Calculations on Ba at infinite dilution in Cu3Au-type MnNi3 with r2SCAN (remark: it replaces Mn; with a chemical potential of -0.81 eV for the replaced atom) yield a heat of solution from its element of 4.17 eV.
Calculations on V at infinite dilution in B1 praseodymium arsenide with r2SCAN+rVV10 (remark: it replaces Pr; with a chemical potential of -3.55 eV for the replaced atom) yield a heat of solution from its element of 0.66 eV.
Calculations on Al at infinite dilution in SrPdSn3 [#107] with r2SCAN (remark: it replaces Sn; with a chemical potential of -0.09 eV for the replaced atom) yield a heat of solution from its element of -0.09 eV.
With r2SCAN, we obtain for Nb at infinite dilution in Ir3Ge7 [#229] (remark: it replaces Ge; with a chemical potential of 0.0 eV for the replaced atom) a heat of solution from its element of 0.16 eV.
Calculations on Zn at infinite dilution in Fe2MnAl [#107] with r2SCAN (remark: it replaces Mn; with a chemical potential of -0.05 eV for the replaced atom) yield a heat of solution from its element of -0.07 eV.
Calculations on Ir at infinite dilution in C49 zirconium disilicide with r2SCAN (remark: it replaces Si; with a chemical potential of -0.01 eV for the replaced atom) yield a heat of solution from its element of -0.03 eV.
With r2SCAN, we obtain for Ga at infinite dilution in V5Si3 (pentavanadium trisilicide) [#140] (remark: it replaces Si; with a chemical potential of -1.19 eV for the replaced atom) a heat of solution from its element of -0.19 eV.
Calculations on Ba at infinite dilution in L12 Ni3Ge [#221] with r2SCAN (remark: it replaces Ge; with a chemical potential of -0.98 eV for the replaced atom) yield a heat of solution from its element of 4.14 eV.
With r2SCAN, we obtain for Bi at infinite dilution in δ-niobium nitride (remark: it replaces Nb; with a chemical potential of -0.69 eV for the replaced atom) a heat of solution from its element of 4.54 eV.
Calculations on Ga at infinite dilution in hcp ruthenium with r2SCAN (remark: it replaces Ru) yield a heat of solution from its element of -0.05 eV, a heat of solution at saturation of 0.61 eV, a change of volume of 0.9 Å³ per solute atom and a strongest binding with a neighbouring vacancy of 0.33 eV.
Calculations on dilute O replacing B (O_B) in AlB2-type yttrium diboride [#191] with r2SCAN (remark: with a chemical potential of -0.94 eV for the replaced atom) yield a heat of solution from its element of -2.90 eV.
Calculations on Pt at infinite dilution in SrRuO3 (SRO) [#167] with r2SCAN (remark: it replaces Ru; with a chemical potential of -1.2 eV for the replaced atom) yield a heat of solution from its element of 0.96 eV.
Calculations on Co at infinite dilution in MnP-type nickel germanide with r2SCAN (remark: it replaces Ni; with a chemical potential of -0.53 eV for the replaced atom) yield a heat of solution from its element of -0.26 eV.
Calculations on W at infinite dilution in β1-Cu3Al [#225] with r2SCAN (remark: it replaces Cu; with a chemical potential of -0.06 eV for the replaced atom) yield a heat of solution from its element of 1.69 eV.
Calculations on Cu at infinite dilution in Hf3Te2 [#139] with r2SCAN+rVV10 (remark: it replaces Hf; with a chemical potential of -0.29 eV for the replaced atom) yield a heat of solution from its element of 1.22 eV.
Calculations on S at infinite dilution in ScMnGe [#189] with r2SCAN (remark: it replaces Ge; with a chemical potential of -1.44 eV for the replaced atom) yield a heat of solution from its element of -2.24 eV.